compound  case  method  remark  ²H quadrupole coupling C_Q (eQV_zz/h) [MHz]  quadrupolar asymmetry parameter η_Q
amorphous In-Ga-Zn oxide (In:Ga:Zn = 2:3:1)  H atom (of a hydroxyl; nearest O at 0.978 and 2.08 Å; its O has Ga at 1.88 Å (which has 4 O), In at 2.22 Å (5 O)) at interstitial H (charge +1; as a hydroxyl; nearest metals Ga at 2.3 Å, Zn at 2.5 Å, In at 2.6 Å, Ga at 3.0 Å and In at 3.2 Å)  r²SCAN  such values missed their lab check, which had only other elements; a learned potential made the glass  0.259  0.11
a-GaZnO (Ga:Zn = 1:1)  H atom (neighbours Ga at 1.60 Å (which has 3 O), Zn at 1.73 Å (3 O); nearest O at 2.68 and 2.75 Å) at an O vacancy holding one H (charge +1; as H on metal; the missing O was bonded to 2 Ga and 1 Zn; nearest metals Ga at 1.6 Å, Ga at 2.0 Å, Zn at 2.5 Å, Zn at 3.1 Å and Zn at 3.3 Å)  r²SCAN  such values missed their lab check, which had only other elements; a learned potential made the glass  0.079  0.33
a-InZnO (In:Zn = 2:1)  H atom (neighbours In at 2.01 Å (which has 3 O), In at 2.04 Å (5 O); nearest O at 2.52 and 2.62 Å) at an O vacancy holding one H (charge -1; as H on metal; the missing O was bonded to 4 In; nearest metals In at 1.7 Å, In at 2.4 Å, In at 2.5 Å, In at 2.5 Å and Zn at 2.8 Å)  r²SCAN  such values missed their lab check, which had only other elements; a learned potential made the glass; it may ionize in a larger cell; metals trap two of the electrons, and in HSE06 such forms are almost never as stable as charge +1; includes a lasting rearrangement of the glass  0.032  0.29
a-InGaO (In:Ga = 3:1)  H atom (of a hydroxyl; nearest O at 0.969 and 2.19 Å; its O has Ga at 2.24 Å (which has 6 O), In at 2.26 Å (5 O), In at 2.28 Å (6 O)) at interstitial H (charge -1; as a hydroxyl; nearest metals Ga at 2.4 Å, In at 2.6 Å, In at 2.7 Å, In at 2.8 Å and In at 2.9 Å)  HSE06 on r2SCAN geometries  such values missed their lab check, which had only other elements; a learned potential made the glass; metals trap two of the electrons, and in HSE06 such forms are almost never as stable as charge +1; includes a lasting rearrangement of the glass  0.288  0.03
a-GaZnO (Ga:Zn = 5:1)  H atom (neighbours Ga at 1.55 Å (which has 3 O), Zn at 2.06 Å (4 O); nearest O at 2.30 and 2.46 Å) at interstitial H (charge -1; as H on metal; nearest metals Ga at 1.5 Å, Zn at 2.1 Å, Ga at 2.5 Å, Ga at 2.8 Å and Ga at 2.9 Å)  r²SCAN  such values missed their lab check, which had only other elements; a learned potential made the glass; usually not the lowest form at this charge  0.087  0.07
a-InGaO (In:Ga = 2:1)  H atom (neighbours Ga at 1.57 Å (which has 3 O), In at 2.19 Å (5 O), In at 2.32 Å (5 O); nearest O at 2.40 and 2.58 Å) at an O vacancy holding one H (charge +1; as H on metal; the missing O was bonded to 2 In and 2 Ga; nearest metals In at 1.9 Å, Ga at 2.0 Å, In at 2.1 Å, Ga at 2.9 Å and Ga at 3.6 Å)  r²SCAN  such values missed their lab check, which had only other elements; a learned potential made the glass; includes a lasting rearrangement of the glass  0.073  0.32
amorphous InGaZnO4 (cooled at 3 K/ps)  H atom (neighbours Zn at 1.62 Å (which has 3 O), In at 2.11 Å (6 O); nearest O at 2.48 and 2.64 Å) at an O vacancy with one H 2.2 Å away (charge -1; as H on metal; the missing O was bonded to 2 Ga and 1 Zn; the metals nearest to the vacant site are Ga at 1.6 Å, Ga at 1.6 Å, Zn at 2.1 Å, Ga at 3.2 Å and Zn at 3.4 Å)  LAK on r2SCAN geometries  such values missed their lab check, which had only other elements; a learned potential made the glass; metals trap two of the electrons, and in HSE06 such forms are almost never as stable as charge +1  0.047  0.43
a-InZnO (In:Zn = 1:5)  H atom (neighbours Zn at 1.57 Å (which has 3 O), Zn at 1.70 Å (3 O); nearest O at 2.44 and 2.47 Å) at an O vacancy with one H 2.2 Å away (charge -1; as H on metal; the missing O was bonded to 4 Zn; the metals nearest to the vacant site are Zn at 1.6 Å, Zn at 1.6 Å, Zn at 1.9 Å, Zn at 2.3 Å and Zn at 3.4 Å)  LAK on r2SCAN geometries  such values missed their lab check, which had only other elements; a learned potential made the glass; it may ionize in a larger cell; metals trap two of the electrons, and in HSE06 such forms are almost never as stable as charge +1  0.066  0.48
amorphous Ga2O3 (a-Ga2O3)  H atom (neighbours Ga at 1.56 Å (which has 3 O); nearest O at 2.79 and 2.82 Å) at an O vacancy holding one H (charge +1; as H on metal; the missing O was bonded to 3 Ga; nearest metals Ga at 1.9 Å, Ga at 2.2 Å, Ga at 2.2 Å, Ga at 3.2 Å and Ga at 3.4 Å)  LAK on r2SCAN geometries  such values missed their lab check, which had only other elements; a learned potential made the glass  0.082  0.10
a-InZnO (In:Zn = 1:1)  H atom (of a hydroxyl; nearest O at 0.978 and 2.05 Å; its O has In at 2.26 Å (which has 5 O), In at 2.27 Å (6 O), In at 2.37 Å (6 O)) at interstitial H (charge +1; as a hydroxyl; nearest metals In at 2.6 Å, In at 2.7 Å, In at 2.7 Å, In at 2.8 Å and In at 2.9 Å)  r²SCAN  such values missed their lab check, which had only other elements; a learned potential made the glass  0.259  0.03
amorphous In-Ga-Zn oxide (In:Ga:Zn = 4:1:1)  H atom (neighbours Ga at 1.65 Å (which has 3 O), In at 2.09 Å (5 O); nearest O at 2.64 and 2.67 Å) at an O vacancy holding one H (charge +1; as H on metal; the missing O was bonded to 2 In, 1 Ga and 1 Zn; nearest metals Ga at 1.9 Å, In at 2.3 Å, Zn at 2.5 Å, In at 2.7 Å and In at 3.9 Å)  r²SCAN  such values missed their lab check, which had only other elements; a learned potential made the glass  0.068  0.17
amorphous oxide with a metal composition of In:Ga:Zn = 2:1:3  H atom (neighbours Zn at 1.55 Å (which has 3 O), Zn at 1.75 Å (4 O), Zn at 1.92 Å (4 O); nearest O at 2.13 and 2.72 Å) at interstitial H (charge -1; as H on metal; nearest metals Zn at 1.5 Å, Zn at 1.8 Å, Zn at 1.9 Å, Zn at 2.9 Å and Zn at 3.4 Å)  LAK on r2SCAN geometries  such values missed their lab check, which had only other elements; a learned potential made the glass; usually not the lowest form at this charge; includes a lasting rearrangement of the glass  0.089  0.35